| formula | case | functional | remark | result |
|---|---|---|---|---|
| AlN(10-10), with one OH on each top Al and one H on each top N, after adsorbing 6.5 HCl per nm² | 0.93 nm² cell | r2SCAN+rVV10 | a rebuilt layer, which a real surface needn't reach; the starting surface has a lower form | mean QTAIM (Bader) atomic charge of added H bonded to 1 N 0.47 e; mean H-N bond length for added H bonded to 1 N 1.028 angstrom |
| initially bare α-quartz SiO2(0001), closed by siloxane bridges, after adsorbing 3.5 HF per nm² | 1.44 nm² cell | r2SCAN+rVV10 | a rebuilt layer, which a real surface needn't reach | mean QTAIM (Bader) atomic charge of added H bonded to 1 O 0.63 e; mean H-O bond length for added H bonded to 1 O 0.961 angstrom |
| initially bare InP(110), after adsorbing 1.4 F per nm² | 1.47 nm² cell | r2SCAN+rVV10 | - | mean QTAIM (Bader) atomic charge of added F bonded to 1 P -0.82 e; mean F-P bond length for added F bonded to 1 P 1.620 angstrom |
| initially bare TiN(100), after replacing 8.4 N per nm² by 3 F each | 0.71 nm^2 surface supercell | r2SCAN+rVV10 | a rebuilt layer, which a real surface needn't reach | mean QTAIM (Bader) atomic charge of added F bonded to 3 Ti -0.78 e; mean F-Ti bond length for added F bonded to 3 Ti 2.126 angstrom |
| fluorinated MgO(111), with 13.1 bridging F per nm², after replacing 1.1 O per nm² by 2 F each | 0.92 nm² cell | r2SCAN+rVV10 | a rebuilt layer, which a real surface needn't reach | average Bader partial charge on added F with 5-fold Mg coordination and at least one bonded Mg more than 0.6 Å above it -0.94 e; average bond distance r(F–Mg) for added F located more than 0.6 Å below the topmost of its 5 bonded Mg 2.153 angstrom |
| a rearranged form of amorphous Al2O3 with F, after replacing 5.4 O per nm² by 2 F each | 1.11 nm² cell | r2SCAN+rVV10 | a rebuilt layer, which a real surface needn't reach; one patch of a glass that a learned potential made | mean QTAIM (Bader) atomic charge of added F bonded to 2 Al -0.90 e; mean F-Al bond length for added F bonded to 2 Al 1.841 angstrom |
| aminated monoclinic HfO2(001) slab (bridging NH2: 3.8 nm⁻², bridging OH: 3.8 nm⁻²) with 3.8 HCl nm⁻² adsorbed | 1.05 nm^2 surface supercell | r2SCAN+rVV10 | a rebuilt layer, which a real surface needn't reach; the starting surface has a lower form | mean QTAIM (Bader) atomic charge of added Cl bonded to 2 Hf -0.72 e; mean Cl-Hf bond length for added Cl bonded to 2 Hf 2.684 angstrom |
| initially bare rutile TiO2(110), after replacing 7.8 O per nm² by 2 Cl each | 1.15 nm² cell | r2SCAN+rVV10 | a rebuilt layer, which a real surface needn't reach; sensitive to the slab's thickness | mean QTAIM (Bader) atomic charge of added Cl bonded to 1 Ti -0.48 e; mean Cl-Ti bond length for added Cl bonded to 1 Ti 2.200 angstrom |
| Ni(111) + 6.4 Cl/nm² (adsorbed on the bare surface) | 0.62 nm^2 surface supercell | r2SCAN+rVV10 | - | mean QTAIM charge of added chlorine bonded to 3 neighbouring Ni in an fcc hollow -0.50 e; mean length of the bonds from added Cl in a face-centred cubic (fcc) hollow to its 3 Ni neighbours 2.309 angstrom |
| Si(110), H-capped at every top Si atom, with Br in place of 9.6 H per nm² | 1.25 nm^2 surface supercell | r2SCAN+rVV10 | a rebuilt layer, which a real surface needn't reach | mean QTAIM (Bader) atomic charge of added Br bonded to 1 Si -0.67 e; mean Br-Si bond length for added Br bonded to 1 Si 2.229 angstrom |
| initially bare Ru(0001), after adsorbing 1.3 S per nm² | 0.76 nm² cell | r2SCAN+rVV10 | - | mean Bader charge (added S bonded to 3 Ru, in an hcp hollow) -0.51 e; mean S-Ru bond length (added S bonded to 3 Ru, in an hcp hollow) 2.296 Å |
| Mo(110) + 14.3 Br/nm² (adsorbed on the bare surface) | 0.84 nm^2 surface supercell | r2SCAN+rVV10 | a rebuilt layer, which a real surface needn't reach | mean QTAIM (Bader) atomic charge of added Br bonded to 1 Mo -0.45 e; mean Br-Mo bond length for added Br bonded to 1 Mo 2.479 angstrom |
| fluorinated m-ZrO2(001), with 7.5 bridging F per nm², after adsorbing 7.5 HF per nm² | 1.07 nm^2 surface supercell | r2SCAN+rVV10 | a rebuilt layer, which a real surface needn't reach | mean QTAIM (Bader) atomic charge of added H bonded to 1 O 0.65 e; mean H-O bond length for added H bonded to 1 O 0.971 angstrom |
| hydroxylated bixbyite Y2O3(111) [3.1 bridging OH nm⁻², 0.5 OH nm⁻² → Cl] | 1.94 nm^2 surface supercell | r2SCAN+rVV10 | - | mean QTAIM (Bader) atomic charge of added Cl bonded to 3 Y -0.83 e; mean Cl-Y bond length for added Cl bonded to 3 Y 2.946 angstrom |
| monolayer MoS2 with 11.5 O per nm² adsorbed | 1.40 nm^2 surface supercell | r2SCAN+rVV10 | a rebuilt layer, which a real surface needn't reach | mean QTAIM (Bader) atomic charge of added O bonded to 1 S -1.30 e; mean O-S bond length for added O bonded to 1 S 1.432 angstrom |
| Cu(110) + 8.4 Br/nm² (adsorbed on the bare surface) | 0.72 nm^2 surface supercell | r2SCAN+rVV10 | - | mean QTAIM (Bader) atomic charge of added Br bonded to 2 Cu -0.43 e; mean Br-Cu bond length for added Br bonded to 2 Cu 2.465 angstrom |